formula & system & functional & remark & result \\
\hline
SrTiO₃–SrZrO₃ perovskite superlattice with (111) orientation & 2 and 2 cation planes in turn, stress-free, space group Pc, pseudocubic axes a ≤ b ≤ c & PBEsol & the same calculation in PBEsol on the r2SCAN+rVV10 structure missed its lab check & ε_∞ along a 5.37; bb component of the electronic dielectric tensor 5.40; ε_∞ (E ∥ c) 5.40 \\
antipolar o-Hf₀.₅Zr₀.₅O₂ (Pbca) with 6.25% La cation substitution compensated by 1.56% vacancies on the O sublattice & ε_xx = ε_yy = +1% referred to the polar phase's (111) plane, this phase's own lowest-energy orientation, one SQS realization, Hf₁₅Zr₁₅La₂O₆₃ & r2SCAN+rVV10 & not checked against measurements & total energy difference with respect to the Pca2_1 ferroelectric film -10.5 meV per formula unit \\